Computed values

CuBiSbCl (space group P3m1, #156), at 0.5 GPa by PBE+D3(BJ) => conduction-band effective mass 0.29 m₀
Mg2SnSiO6 (space group R3, #146) by r²SCAN => conduction-band effective mass 0.40 m₀
aluminum indium gallium oxide (Al2InGaO6) (space group P-3m1, #164) by GGA-PBE => conduction-band effective mass 0.28 m₀
Hf2GeSiO8 (space group Imm2, #44) by r²SCAN => conduction-band effective mass 0.45 m₀
GeHf2O6 (space group C222) by GGA-PBEsol => conduction-band effective mass 0.63 m₀
Ba5As3H (space group P63/mcm) by DFT-LDA (remark: doubtful) => conduction-band effective mass 0.27 m₀
zinc silicon nitride (space group R3m, #160) by r²SCAN+D3(BJ) => conduction-band effective mass 0.25 m₀
defect chalcopyrite HgGa2Se4 (space group I-4), -1% biaxial strain in the (110) plane by r²SCAN => conduction-band effective mass 0.14 m₀
SrGeMoO6 (space group P312), -1.5% biaxial strain in the (11-20) plane by GGA-PBE => conduction-band effective mass 0.81 m₀
aluminum nitride by r²SCAN => conduction-band effective mass 0.31 m₀
gamma-copper(I) bromide (space group F-43m, #216) by GFN1-xTB (tight binding) => conduction-band effective mass 0.32 m₀; vs measured: electron mass = 0.2 m_e (zincblende)
PbGeS2 (space group Pmc21, #26), -1.5% uniaxial strain along [100] by optB88-vdW => conduction-band effective mass 0.62 m₀
hafnium zirconium oxide (HfZr3O8) (space group I4/mmm, #139) by GGA-PBEsol => conduction-band effective mass 0.80 m₀
Ba2Sb2O5 (space group P21/c, #14) by GGA-PBE => conduction-band effective mass 0.57 m₀
WMo3S6Se2 (space group Cm, #8) by GFN1-xTB (tight binding) (remark: doubtful: it relaxed to a cell whose proportions differ from the given one's by over 8%) => conduction-band effective mass 0.89 m₀
LaPbAlTiO6 (space group F-43m, #216) by GGA-PBEsol (remark: doubtful) => conduction-band effective mass 1.10 m₀